We ran ωB97M-V//ωB97X-D3(BJ) on the gas-phase electron-impact dissociative ionization e + ScOCl → ScCl⁺ + O + 2e (remark: not checked against measurements; unsure, as CCSD(T) disagrees) and found that its thermochemical threshold energy at 0 K is 13.37 eV.

We ran r²SCAN+rVV10 on Sr-Sn codoped zincblende AlN with 4.17% and 4.17% of the cations replaced, respectively (σ = 0, single SQS configuration, Al44Sr2Sn2N48) and found that its effective coordination number of N is 3.8 and its mean bond length of N is 1.904 Å.

We ran LDA on r²SCAN+rVV10 geometries on a vacuum-separated ZrO2 (011) slab containing 8 cation layers and constructed from the monoclinic structure (space group P21/c) (38 Å² surface cell, 1 H2O added to each of the top and bottom faces) (remark: not checked against measurements) and found that its energy relative to the bulk monoclinic (P21/c) phase and free H2O at 0 K is 215.0 meV per cation.

We ran HSE06 on a Mo_{i} center in diamond cubic silicon (space group Fd-3m) (charge +1, spin 1/2, about C3v symmetry, nucleus: Si with 4 Si at 2.35 to 2.36 Å, 4.5 Å from the atom with the most spin, mean of 6 alike) (remark: sensitive to the k-mesh; the isotropic part lacks core polarization) and found that its principal ²⁹Si hyperfine value (smallest in size) is 4.21 MHz, its principal ²⁹Si hyperfine value (middle in size) is 4.45 MHz and its principal ²⁹Si hyperfine value (largest in size) is 5.29 MHz.

We ran HSE06 on interstitial O in amorphous In2O3 (mean over sites, Fermi level at the conduction band minimum, against ½O2) (remark: a learned potential made the glass; not checked against measurements, and a related check on crystals missed) and found that its formation energy (charge 0) is 0.85 eV and its formation energy (charge -2) is -0.03 eV.

We ran HSE06 on r²SCAN geometries on an In atom (neighbours O at 2.06, 2.11, 2.21, 2.22, 2.26 and 2.42 Å; nearest metal Ga at 3.09 Å; 4.48 Å from the defect) at an O vacancy (charge +1; the missing O was bonded to 1 In and 2 Ga; nearest metals Ga at 1.7 Å, In at 1.8 Å, Ga at 2.8 Å, Zn at 3.3 Å and Ga at 3.4 Å) in amorphous 1:2:1 indium-gallium-zinc oxide (remark: a learned potential made the glass; this form is never the stable one in HSE06) and found that its net s spin on the atom (in its PAW sphere) is 0.001 electrons, its net p spin on the atom (in its PAW sphere) is 0.000 electrons and its net d spin on the atom (in its PAW sphere) is 0.000 electrons.

When a 4-layer stack of H-MoTe2 in AbA BaB AbA BaB stacking (sites lettered from the bottom, anions in capitals) is calculated with LDA (remark: not checked against measurements), the mean electrostatic potential at layer 2's atoms minus layer 1's (from the bottom) is 13.1 mV, the mean electrostatic potential at layer 3's atoms minus layer 2's (from the bottom) is 0.0 mV and the mean electrostatic potential at layer 4's atoms minus layer 3's (from the bottom) is -13.1 mV.

We ran harmonic transition-state theory on r²SCAN+rVV10//rev-vdW-DF2 on the reaction Ni(tmeda)* → Ni* + tmeda* on Al/Ni-terminated NiAl(110) (tmeda: tetramethylethylenediamine) (remark: the same calculation in rev-vdW-DF2 missed its lab check on barriers; DFT didn't follow the whole path) and found that its log10 of the forward rate constant in s⁻¹ (200 °C) is 1.4, its log10 of the forward rate constant in s⁻¹ (300 °C) is 3.4, its log10 of the forward rate constant in s⁻¹ (400 °C) is 4.8 and its log10 of the backward rate constant in s⁻¹ (300 °C, per site at unit coverages) is 10.4.

We ran harmonic transition-state theory on rev-vdW-DF2 on Al(CH3)Cl* → Al(CH3)* + Cl* on Rh(211) (remark: this method missed its lab check on barriers) and found that its log10 of the forward rate constant in s⁻¹ (200 °C) is 11.1, its log10 of the forward rate constant in s⁻¹ (300 °C) is 11.4, its log10 of the forward rate constant in s⁻¹ (400 °C) is 11.5 and its log10 of the backward rate constant in s⁻¹ (300 °C, per site at unit coverages) is 6.0.

We ran HSE06 on the W_{Hf}-O_{i} complex in ordered Hf0.5Zr0.5O2 (space group Pc) (atomically ordered alloy, global-minimum geometry for each charge state q) (remark: not checked against measurements) and found that its change in formation energy at a hydrostatic volume change of -1.5% (charge 0) is 101 meV, its change in formation energy at a hydrostatic volume change of +1.5% (charge 0) is -105 meV, its change in formation energy at -2% biaxial strain in the (001) plane (charge 0) is 104 meV, its change in formation energy at +2% biaxial strain in the (001) plane (charge 0) is -226 meV, its change in formation energy at -1% strain under uniaxial stress along [100] (charge 0) is 65 meV and its change in formation energy at +1% strain under uniaxial stress along [100] (charge 0) is -79 meV.

We ran r2SCAN on interstitial Si in beta-Si3N4 (space group P63/m) (net spin 0 μB at charge 0 and 1 μB at charge -1) (remark: the spin is unsure) and found that its mass-weighted displacement ΔQ between the charge states (0/-1) is 4.14 amu^½ Å and its largest displacement of an atom between the charge states (0/-1) is 0.67 Å.

We ran scalar-relativistic r²SCAN on an isolated pair of neutral N and Cr atoms (lowest electronic state found, spin-unrestricted) and found that its net number of unpaired spins (0.1 Å apart) is 1, its net number of unpaired spins (0.125 Å apart) is 1, its net number of unpaired spins (0.15 Å apart) is 1, its net number of unpaired spins (0.2 Å apart) is 1, its net number of unpaired spins (0.25 Å apart) is 1 and its net number of unpaired spins (0.3 Å apart) is 1.

We ran r²SCAN ΔSCF on an O atom (neighbours Zn at 1.84 Å (which has 4 O), Zn at 1.84 Å (4 O), In at 2.11 Å (4 O); H at 2.26 Å; 2.26 Å from the defect) at an O vacancy holding one H (charge -1; as H on metal; the missing O was bonded to 1 In and 3 Zn; nearest metals In at 1.4 Å, Zn at 1.8 Å, Zn at 2.1 Å, Zn at 2.7 Å and Zn at 3.3 Å) in amorphous In-Zn oxide (In:Zn = 1:3) (remark: not checked against measurements; a learned potential made the glass; it may ionize in a larger cell; metals trap two of the electrons, and in HSE06 such forms are almost never as stable as charge +1; without the cell's charged background, about 0.2 eV higher per unit of positive charge) and found that its core-level O 1s binding-energy shift (relative to its element's mean in the defect-free film) is -1.17 eV.

When tricarbonyl(trimethylenemethane)ruthenium adsorbed on a full inhibitor layer of bis(dimethylamino)dimethylsilane (bound by SiMe2(NMe2)2 → SiC6H17N2* + ½ H2; 1.9 per nm²) on clean (0001) surface of ruthenium (surface cell area 1.57 nm²) is calculated with optB88-vdW//r²SCAN+rVV10 (remark: not checked against measurements), the molecular adsorption energy (negative if bound) is -0.63 eV.

When InGaZnO4 (R3m) with Al on 25% of the Ga sites (3.1×10²¹ cm⁻³) (crystal with Ga and Zn in separate layers, periodic array of neutral dopants, at the undoped r2SCAN lattice, no spin-orbit coupling) is calculated with TASK on r²SCAN geometries (remark: not checked against measurements), the band velocity relative to the undoped band's (corrected for the array's band folding, conduction band, at the level that one electron per dopant would reach) is 0.98, the spectral weight kept by the unfolded band (conduction band, at the level that one electron per dopant would reach) is 97 %, the share of the band on Al (conduction band, at the level that one electron per dopant would reach) is 1.1 % and the share of the band on the replaced atom before doping (conduction band, at the level that one electron per dopant would reach) is 4.8 %.

We ran HSE06 ΔSCF on r²SCAN geometries on an O atom (neighbours In at 2.09 Å (which has 3 O), In at 2.20 Å (5 O), In at 2.30 Å (6 O); 3.23 Å from the defect) at an O vacancy (charge 0; the missing O was bonded to 3 In and 1 Ga; nearest metals In at 1.5 Å, In at 2.1 Å, In at 2.4 Å, Ga at 2.8 Å and In at 3.7 Å) in amorphous InGaZnO4 generated with a cooling rate of 270 K/ps (remark: not checked against measurements; a learned potential made the glass) and found that its core-level O 1s binding-energy shift (relative to its element's mean in the defect-free film) is -0.90 eV.

We ran rev-vdW-DF2 with HSE06 band edges on a Pb_{In} center in ordered In0.125Al0.875N (space group Cm) (ordered compound, μi set to the pure elements) (remark: not checked against measurements) and found that its formation energy with Fermi level in mid gap is 2.27 eV and its most stable charge with Fermi level in mid gap is 1 e.

When Al2O3 (space group R-3c) (corundum-type structure, in shear on (01-12) along [0-111], other stresses relaxed) is calculated with r2SCAN, the strain energy (at 1.4% shear strain) is 1.0 meV/atom, the strain energy (at 3.5% shear strain) is 6.3 meV/atom, the strain energy (at 7% shear strain) is 25.3 meV/atom, the strain energy (at 10.5% shear strain) is 56.8 meV/atom, the strain energy (at 14% shear strain) is 100.2 meV/atom and the strain energy (at 17.5% shear strain) is 153.6 meV/atom.

We ran rev-vdW-DF2 on SiCH2CHCH2/CoSi2(110) with mixed Co/Si termination (remark: this method missed its lab check) and found that its formation energy (against CH4(g), SiH4(g) and H2(g)) is 1.73 eV.

We ran DD-r²SCAN on a Ta_{i} center in monoclinic hafnium oxide (N↑ − N↓ equivalent to 0 μB at q = +5 and 1 μB at q = +4) (remark: the same atoms are lower as another defect; an unsure charge correction; such barriers missed their lab check, and real ones can be far lower) and found that its Marcus capture barrier (electron capture at charge +5) is 2.30 eV.

When the gas-phase reaction Al(iPr-amd)(C2H5)2 → Al(iPr-amd)(C2H5) + C2H5 (iPr-amd: N,N'-diisopropylacetamidinate) is calculated with r²SCAN+rVV10//PBE0-D3(BJ) (remark: not checked against measurements), the reaction enthalpy at 298 K is 302.7 kJ/mol.

We ran PBEsol on a kink in a step parallel to the [1-11] direction on the (110) facet of molybdenum (Mo) (space group Im-3m) (8-fold coordinated Mo site (neighbors within 3.25 Å) on vicinal (11 7 -2) with 8.6 Å wide terraces and a kink–kink distance of 7.2 Å, no reconstruction) and found that its outward displacement from the bulk site (normal to the vicinal surface) is -0.20 Å, its mean change in its bond lengths from the bulk is -3.3 % and its centre of its occupied d states (relative to the Fermi level) is -2.27 eV.

We ran unimolecular rate theory on PBE0-D3(BJ) on gaseous HfBr4 (10 Pa in N2 carrier gas at 100 Pa) (remark: the same calculation in ωB97M-V missed its lab check on main-group rates) and found that its log10 of an upper bound on the total one-step unimolecular decomposition rate in s⁻¹ (100 °C) is -42.8, its log10 of an upper bound on the total one-step unimolecular decomposition rate in s⁻¹ (200 °C) is -30.2, its log10 of an upper bound on the total one-step unimolecular decomposition rate in s⁻¹ (300 °C) is -22.1 and its log10 of an upper bound on the total one-step unimolecular decomposition rate in s⁻¹ (400 °C) is -16.7.

When the transition state of the gas-phase silylation WOCl4 + SiHCl3 → WO(SiCl3)Cl3 + HCl (singlet path) is calculated with ωB97X-D3(BJ), the H-Cl distance (forming bond) is 1.62 Å and the H-Cl Mayer bond order (forming bond) is 0.36.

When the reaction Mo(CO)5* + H2 → Mo(CO)4(H2)* + CO on TiN(111), with a full layer of O in the places of the next N, and H on one O in three, carrying the product of Mo(CO)6 → Mo(CO)5* + CO (in-plane cell area 0.93 nm², pressure of the gas 10 Pa) is calculated with transition-state theory on rev-vdW-DF2//r²SCAN+rVV10 (remark: not checked against measurements; the ligand could probably leave far faster unaided; the precursor's own reaction is doubtful; the saddle may be that of another motion), the log10 of the rate constant of the reaction from the adsorbed state in s⁻¹ (250 °C) is 2.8.

When Cu substituting for Al at the Σ5 (310)[001] symmetric tilt grain boundary in CsCl-type IrAl (one solute atom per 0.85 nm²) is calculated with r2SCAN (remark: not checked against measurements), the Rice-Wang change in the work of separation per solute atom (negative if embrittling) (solute at its most stable site on either fracture surface) is 0.76 eV, the change in the work of separation per area (solute at its most stable site on either fracture surface) is 0.14 J/m² and the free-surface segregation energy from a substitutional site in bulk IrAl (negative if bound) (solute at its most stable site on either fracture surface) is 0.70 eV.

When the exchange reaction IrF6(g) + Al(CH3)3(g) → Ir(CH3)F5(g) + Al(CH3)2F(g) is calculated with PBE0-D3(BJ)//ωB97X-D3(BJ) (remark: not checked against measurements; strong spin-orbit coupling is left out), the transition-state enthalpy at 298 K (relative to the separated reactants, quartet path, step 2 of 2) is -164.4 kJ/mol.

When Ta(CH3C(CH2)CH3)F4 adsorbed on Al-terminated Al3Ta(110) is calculated with optB88-vdW//rev-vdW-DF2 (remark: the same calculation in rev-vdW-DF2 missed its lab check), the formation energy (against Ta(s), CH4(g), HF(g) and H2(g)) is -3.80 eV.

We ran r²SCAN+rVV10 with HSE06 band edges on As on Hf's site in 1T-HfS2 (space group P-3m1) (with the pure elements as reservoirs) (remark: not checked against measurements) and found that its formation energy with Fermi level in mid gap is 5.40 eV and its most stable charge with Fermi level in mid gap is -1 e.

When wurtzite-structure AlN containing 16.7 at.% zinc and 16.7 at.% hafnium relative to total cations (fully relaxed, single Al32Zn8Hf8N48 SQS, single domain) is calculated with PBEsol (remark: not checked against measurements), the elastic constant C11 is 301 GPa, the elastic constant C12 is 139 GPa, the elastic constant C13 is 122 GPa, the elastic constant C33 is 243 GPa and the elastic constant C44 is 87 GPa.

We ran rev-vdW-DF2 on interstitial Ga inside the layer in free-standing monolayer GaS (remark: the same atoms are lower as another defect; such values missed their lab check) and found that its transition level above valence band (+1/0) is 1.28 eV, its transition level below conduction band (+1/0) is 1.15 eV, its transition level relative to the vacuum level (+1/0) is -5.17 eV, its transition level above valence band (0/-1) is 1.77 eV, its transition level below conduction band (0/-1) is 0.66 eV and its transition level relative to the vacuum level (0/-1) is -4.67 eV.

We ran HSE06 on wurtzite-structure ZnO containing 16.7 at.% lithium and 16.7 at.% scandium relative to total cations (fully relaxed, single Zn32Li8Sc8O48 SQS, single domain) (remark: not checked against measurements) and found that its elastic constant C11 is 171 GPa, its elastic constant C12 is 100 GPa, its elastic constant C13 is 85 GPa, its elastic constant C33 is 109 GPa and its elastic constant C44 is 46 GPa.